Task: estimate the r²SCAN result for InTi3O (space group Cmcm).
Answer: Ti-projected mean phonon frequency 230 cm^-1, In-projected mean phonon frequency 138 cm^-1 and O-projected mean phonon frequency 442 cm^-1

Q: What does r²SCAN give for skutterudite Ru4LaP12?
A: The La-projected mean phonon frequency is 92 cm^-1, the Ru-projected mean phonon frequency is 213 cm^-1 and the P-projected mean phonon frequency is 327 cm^-1.

Task: estimate the r²SCAN result for RbErSeO3Cl2 (space group P21/c).
Answer: Rb-projected mean phonon frequency 62 cm^-1, Er-projected mean phonon frequency 129 cm^-1, Se-projected mean phonon frequency 259 cm^-1, Cl-projected mean phonon frequency 136 cm^-1 and O-projected mean phonon frequency 437 cm^-1

Q: What does r²SCAN+U+rVV10 give for RbCrCl3 (space group P-1)?
A: The Rb-projected mean phonon frequency is 60 cm^-1, the Cr-projected mean phonon frequency is 183 cm^-1 and the Cl-projected mean phonon frequency is 161 cm^-1.

Q: What does r²SCAN give for BeRbF3 (space group P212121)?
A: The Rb-projected mean phonon frequency is 79 cm^-1, the Be-projected mean phonon frequency is 716 cm^-1 and the F-projected mean phonon frequency is 291 cm^-1.

Task: estimate the r²SCAN result for SnBiLaO6 (space group P-31c).
Answer: La-projected mean phonon frequency 116 cm^-1, Bi-projected mean phonon frequency 159 cm^-1, Sn-projected mean phonon frequency 206 cm^-1 and O-projected mean phonon frequency 409 cm^-1

Q: What does r²SCAN give for calcium nitride fluoride (space group Fd-3m)?
A: The Ca-projected mean phonon frequency is 224 cm^-1, the N-projected mean phonon frequency is 407 cm^-1 and the F-projected mean phonon frequency is 180 cm^-1.

Task: estimate the r²SCAN result for Cu2BeSiS4 (space group I-42m).
Answer: Cu-projected mean phonon frequency 127 cm^-1, Be-projected mean phonon frequency 443 cm^-1, Si-projected mean phonon frequency 375 cm^-1 and S-projected mean phonon frequency 292 cm^-1